reaction Rh(hfac)(CO)2(g) + 1/2 H2(g) + 2 O2(g) → Rh(s) + CF3CHO(g) + CF2O(g) + 2 CO2(g) + 2 CO(g) + HF(g), hfac: hexafluoroacetylacetonate by ωB97M(2) with measured sublimation enthalpies (remark: the same calculation in ωB97M-V missed its lab check) → ΔH_rxn(298 K) -7.86 eV
the reaction Ir(EtCp)(CO)2(g) → Ir(s) + cyclo[C(CHCH3)CHCHCHCH](g) + 2 CO(g) + 1/2 H2(g) by ωB97M(2) with measured sublimation enthalpies (remark: the same calculation in ωB97M-V missed its lab check) → ΔH_rxn(298 K) 2.76 eV
the reaction Ru(MeCp)2(g) + 5/2 (CH3)3CNH2(g) → Ru(s) + 39/4 C2H4(g) + 5/2 HCN(g) by CCSD(T) with measured sublimation enthalpies → ΔH_rxn(298 K) 10.26 eV
reaction MoH2Cp2(g) + 2 CH3CH(CH3)OH(g) → Mo(s) + 2 cyclo[CH2CH2CH2CHCH](g) + 2 CH3C(CH3)O(g) by CCSD(T) with measured sublimation enthalpies → ΔH_rxn(298 K) -0.93 eV
the reaction MoI4(g) + 3 SiH3N(CH3)2(g) → MoSi2(s) + SiI4(g) + 3 CH3NCH2(g) + 6 H2(g) by ωB97M(2) with measured sublimation enthalpies and rev-vdW-DF2's formation energy of the solid (remark: the same calculation in ωB97M-V missed its lab check) → ΔH_rxn(298 K) 0.23 eV
reaction Ta((CH3)3CN)(N(CH3)2)3(g) + 2 SiCl4(g) + 1/2 H2(g) → TaSi2(s) + CH3C(CH2)CH3(g) + 2 CH3NCH2(g) + 2 HCN(g) + 8 HCl(g) by ωB97M(2) with measured sublimation enthalpies and rev-vdW-DF2's formation energy of the solid (remark: the same calculation in ωB97M-V missed its lab check) → ΔH_rxn(298 K) 11.81 eV
thermal decomposition of gaseous Pt(PF3)4 to solid platinum and 4 PF3(g) by ωB97M-V with measured sublimation enthalpies (remark: this method missed its lab check) → ΔH_rxn(298 K) 1.40 eV
the reaction Ni(PF3)4(g) + 6 SiH2Cl2(g) → NiSi2(s) + 4 SiHCl3(g) + 4 PF3(g) + 4 H2(g) by ωB97M(2) with measured sublimation enthalpies and rev-vdW-DF2's formation energy of the solid (remark: the same calculation in ωB97M-V missed its lab check) → ΔH_rxn(298 K) 2.16 eV
the reaction Ti(C6H6)2(g) + Al(CH3)3(g) → TiAl(s) + 2 C6H6(g) + 3/4 C2H4(g) + 3/2 CH4(g) by ωB97M-V with measured sublimation enthalpies and rev-vdW-DF2's formation energy of the solid (remark: this method missed its lab check) → ΔH_rxn(298 K) -1.66 eV
the reaction 2 Ru(CO)5(g) + 3/2 Si2H6(g) → Ru2Si3(s) + 10 CO(g) + 9/2 H2(g) by ωB97M(2) with measured sublimation enthalpies and rev-vdW-DF2's formation energy of the solid (remark: the same calculation in ωB97M-V missed its lab check) → ΔH_rxn(298 K) 0.75 eV
the reaction Cu(hfac)(vtms)(g) + 7/3 [AlH(CH3)2]3(g) → CuAl2(s) + Al(hfac)(CH3)2(g) + 4 Al(CH3)3(g) + vtms(g) + 7/2 H2(g), hfac: hexafluoroacetylacetonate, vtms: vinyltrimethylsilane, SiC5H12 by ωB97M-V with measured sublimation enthalpies and rev-vdW-DF2's formation energy of the solid (remark: this method missed its lab check) → ΔH_rxn(298 K) 0.28 eV
the reaction 2 Ni(Me-amd)2(g) + SiH4(g) → Ni2Si(s) + 4 CH3CHNCH3(g) + 4 HCN(g) + 4 H2(g), Me-amd: N,N'-dimethylacetamidinate by ωB97M(2) with measured sublimation enthalpies and rev-vdW-DF2's formation energy of the solid (remark: the same calculation in ωB97M-V missed its lab check) → ΔH_rxn(298 K) 3.51 eV
reaction 3 RhCp(CO)2(g) + 4 SiH3N(CH3)2(g) → Rh3Si4(s) + 3 CpH(g) + 4 CH3NCH2(g) + 6 CO(g) + 13/2 H2(g) by ωB97M-V with measured sublimation enthalpies and rev-vdW-DF2's formation energy of the solid (remark: this method missed its lab check) → ΔH_rxn(298 K) 1.01 eV
reaction 5 NbF5(g) + 37/4 SiHCl3(g) + 37/4 H2(g) → Nb5Si3(s) + 25/4 SiF4(g) + 111/4 HCl(g) by ωB97M(2) with measured sublimation enthalpies and rev-vdW-DF2's formation energy of the solid (remark: the same calculation in ωB97M-V missed its lab check) → ΔH_rxn(298 K) 2.84 eV
the reaction 3 Ir(CH2CHCH2)(CO)3(g) + 10 SiH3Cl(g) → Ir3Si5(s) + 3 CH3CHCH2(g) + 5 SiCl2(g) + 9 CO(g) + 27/2 H2(g) by CCSD(T) with measured sublimation enthalpies and rev-vdW-DF2's formation energy of the solid → ΔH_rxn(298 K) 3.38 eV